When aqueous Si-O scission with H3PO4 as the etching species (SiF3-OSiH3 cluster for SiO2) (1 further explicit water, etchant at 1 mol/L, associative path) is calculated with ωB97M-V/SMD//B3LYP-D4 (remark: this method missed its lab check), the relative electronic energy of intermediate 3 (adduct, separated reactants as zero) is -37.2 kJ/mol, the electronic energy of the fourth transition state (hydrogen transfer) relative to the isolated reactants is -19.3 kJ/mol, the electronic energy of INT4 (adduct) relative to the separated reactants is -23.0 kJ/mol, the ΔE_elec(separated reactants → TS5, Si–O bond breaking) is -11.7 kJ/mol and the electronic energy change from the isolated reactants to the product complex is -19.7 kJ/mol.
When aqueous-phase rupture of the Si–O linkage by HF in titanium silicate modeled as the cluster SiF3-OTi(OH)3 (plus 3 explicit H2O, etchant conc. 1 M, proceeding associatively) is calculated with ωB97M-V/SMD//B3LYP-D4 (remark: this method missed its lab check; includes the metal's uptake of water; the metal may hold too few waters; forms with a further bridge, which can be much lower, were left out), the relative electronic energy of intermediate 3 (adduct, separated reactants as zero) is -110.6 kJ/mol, the electronic energy of the fourth transition state (hydrogen transfer) relative to the isolated reactants is -94.9 kJ/mol, the electronic energy of INT4 (adduct) relative to the separated reactants is -97.2 kJ/mol, the ΔE_elec(separated reactants → TS5, Si–O bond breaking) is -79.8 kJ/mol and the electronic energy change from the isolated reactants to the product complex is -94.9 kJ/mol.